First-principles data

Formula & Symmetry & System & Functional & Result \\
\hline
YRhF6 & R-3 & at a temperature of 600 K & r2SCAN & median heat-carrier MFP 6.7 nm; median speed of heat-carrying phonons 2.5 km s⁻¹; thermal-conductivity-weighted median phonon lifetime 2.4 ps \\
PrBi2O4Cl & P4/mmm & p-type conduction & HSE06 & Seebeck coefficient (1e+18 cm⁻³ doping, 900 K) 740 μV/K; Seebeck coefficient (1e+19 cm⁻³ doping, 900 K) 542 μV/K; Seebeck coefficient (1e+20 cm⁻³ doping, 900 K) 346 μV/K; Seebeck coefficient (1e+21 cm⁻³ doping, 900 K) 169 μV/K \\